Task: estimate the r2SCAN+rVV10 result for GePO3F (space group P21/c).
Answer: rms displacement along one axis at 298 K (Ge) 0.116 Å, rms displacement along one axis at 298 K (P) 0.101 Å, rms displacement along one axis at 298 K (O) 0.126 Å and rms displacement along one axis at 298 K (F) 0.146 Å

Q: What does r2SCAN+rVV10 shifted to the HSE06 gap give for C17H12ClN3O5 (space group P-1)?
A: The Abbe number is 7.8.